Simulation summary

Crystal; Symmetry; Case; Theory; Remark; Workfunction [eV]
BaMg₂Au (001); Cmcm; film thickness 12.6 Å; BEEF-vdW; -; 3.3
AuZn2Ga; P4/mmm; (110) surface, 4.9 Å film; HSE; doubtful; 4.4
Ta₃B₂ (101); P4/mbm; film thickness 4.3 Å; r²SCAN; -; 3.8
MnAlB (010); C2/m; film thickness 7.3 Å; LDA; -; 4.7